At the HSE06 level, Si7C (space group Pmm2) shows a computed E$_{g}$ (direct) of 0.267 eV.

According to WC, intermetallic FePt$_{2}$In (space group P4/mmm) (remark: not the ground state; doubtful: it includes the strain energy of another functional's geometry) has a formation enthalpy of -0.25 eV/atom.

According to HSE12s, zirconium disilicide (space group P6/mmm) has a computed bandgap energy of 0.00 eV. Experimentally, ZrSi2 (phase not stated) has a band gap of 0 eV (metallic, no gap).

According to vdW-DF-cx, tetragonal Cd1 Cs1 F4 Tl1 (space group I4mm) (remark: without LO-TO splitting) has an ω$_{max}$(Γ) of 418 cm⁻¹.

According to LDA, lanthanum tantalum silicide (LaTaSi$_{3}$) (space group P6$_{3}$/mmc) has an electronic DOS in a window of about ±0.2 eV centered on the Fermi energy of 0.434 states/eV per atom.

At the r2SCAN+SOC level, ZrTaSi (space group P4/nmm) shows an electronic DOS in a window of about ±0.4 eV centered on the Fermi energy of 0.393 states/eV per atom.

According to PET-MAD-S 1.6 (machine-learned potential), rubidium silver hafnium fluoride (RbAgHfF$_{6}$) (space group P312) has a lowest ω$_{opt}$(Γ) (< 0 if imaginary) of 26.90 cm⁻¹.

According to r2SCAN+D3(BJ)-ATM, body-centered cubic elemental sodium (-0.75% biaxial strain in the (111) plane) has a resistivity–mean free path product in the basal plane of 13.87 10⁻¹⁶ Ω m², a c-axis resistivity–mean free path product of 13.88 10⁻¹⁶ Ω m² and a mean in-plane stress (negative in compression) of -0.119 GPa.

At the MACE-MPA-0 (machine-learned potential) level, CuInSiTe4 (space group I-4) shows a shear modulus (VRH average) of 14.17 GPa, an E$_{Hill}$ of 36.27 GPa, a C$_{11}$ of 38.38 GPa, a C$_{12}$ of 16.55 GPa, a C$_{13}$ of 24.42 GPa and a C$_{33}$ of 43.81 GPa.

According to LDA, Cr2SiMoC4 (space group P3m1) has an electronic DOS in a window of about ±0.2 eV centered on the Fermi energy of 0.617 states/eV per atom, a spin polarisation in the vicinity of the Fermi level of 22.74 % and a maximum local spin moment of 2.008 μB.

According to PBEsol, iridium zinc germanide (Ir$_{2}$ZnGe) (space group Fm$\bar{3}$m) (on the lattice of Ni2ZnGe) has an electronic DOS in a window of about ±0.2 eV centered on the Fermi energy of 0.347 states/eV per atom, an average Fermi velocity of 4.167 10⁵ m/s, a Drude plasma energy ħω_p averaged over directions of 5.574 eV and a directionally averaged resistivity–mean free path product of 14.30 10⁻¹⁶ Ω m².

According to optB88-vdW, AlAg$_{2}$BS$_{4}$ (space group I$\bar{4}$) (-0.75% biaxial strain in the (001) plane) has a ΔE vs. the undeformed cell of 0.470 meV/atom and a mean in-plane stress (negative in compression) of -0.527 GPa.

According to r2SCAN, nickel disilicide (space group P4/mmm) (remark: without LO-TO splitting) has an ω$_{max}$(Γ) of 481 cm⁻¹.

According to HISS, intermetallic Zr$_{2}$Cu$_{2}$GaAl (space group P$\bar{6}$m2) has a computed bandgap energy of 0.00 eV.

According to LDA, GaIn$_{6}$P$_{4}$As$_{3}$ (space group R3m) (remark: doubtful: it includes the strain energy of another functional's geometry) has a formation enthalpy of -0.22 eV/atom.

At the vdW-DF-cx level, intermetallic Ir$_{2}$GaAl (space group P4/mmm) shows an average volume per atom of 13.7 Å3/atom.

According to MACE-MPA-0+D3(BJ) (machine-learned potential), SrAl2S4 (space group I422) has a lowest ω$_{opt}$(Γ) (< 0 if imaginary) of 55.42 cm⁻¹.

According to r2SCAN, intermetallic VMo (space group Pm$\bar{3}$m) has an average volume per atom of 14.3 Å3/atom.

At the LDA level, yttrium hafnium phosphide (Y$_{2}$HfP$_{3}$) (space group I4/mmm) shows an electronic DOS in a window of about ±0.2 eV centered on the Fermi energy of 0.241 states/eV per atom.

According to r2SCAN, vanadium monophosphide (space group I4$_{1}$md) has a lowest ω$_{opt}$(Γ) (< 0 if imaginary) of 230.3 cm⁻¹.

According to SevenNet-l3i5 (machine-learned potential), CoCu5 (space group C2/m) has an average volume per atom of 11.7 Å3/atom.

According to r2SCAN+D3(BJ), SnHf$_{2}$SSe$_{5}$ (space group Cm) (+1% uniaxial strain along [010]) has a ΔE vs. the undeformed cell of 0.825 meV/atom and a uniaxial stress (tension positive) of 1.031 GPa.

According to r2SCAN+D3(BJ), indium antimonate (space group P2$_{1}$/c) has a frequency of the highest optical mode at Γ in the computed cell of 779.8 cm⁻¹.

At the GFN1-xTB (tight binding) level, Sn2Ge5C (space group Cmm2) (+0.8% biaxial strain in the (100) plane) shows a ΔE vs. the undeformed cell of 1.083 meV/atom and a mean in-plane stress (negative in compression) of 0.777 GPa.